Calculated properties

ordered Mg0.4Zn0.6O [R3m, no. 160] by MACE-MPA-0 (machine-learned potential) => G_Hill 44.73 GPa, E_VRH 119.8 GPa, elastic stiffness constant C11 204.2 GPa, elastic stiffness constant C12 94.10 GPa, elastic stiffness constant C13 76.75 GPa, elastic stiffness constant C33 209.5 GPa
ordered Mg0.5Zn0.5O [P-4m2, no. 115] by PET-OMAD-S (machine-learned potential) => G_Hill 42.15 GPa, E_VRH 114.0 GPa, elastic stiffness constant C11 206.1 GPa, elastic stiffness constant C12 72.61 GPa, elastic stiffness constant C13 114.0 GPa, elastic stiffness constant C33 149.5 GPa
CdPb3TeS3 [Pmmm, no. 47] by PBEsol => G_Hill 26.26 GPa, E_VRH 68.06 GPa, maximum zone-centre phonon frequency ω_max of the modelled cell 220.0 cm^-1, polycrystalline Poisson's ratio ν (Hill average) 0.296, aggregate compressional wave velocity V_P 3.469 km/s, polycrystalline transverse sound velocity 1.868 km/s
Rh4TaHf3 [Cm, no. 8] by PET-OMat-S (machine-learned potential) => G_Hill 49.32 GPa, E_VRH 136.0 GPa, maximum zone-centre phonon frequency ω_max of the modelled cell 198.0 cm^-1, mixing energy relative to TaRh and HfRh in the P21/m structure 9.902 meV per atom, polycrystalline Poisson's ratio ν (Hill average) 0.379, aggregate compressional wave velocity V_P 4.335 km/s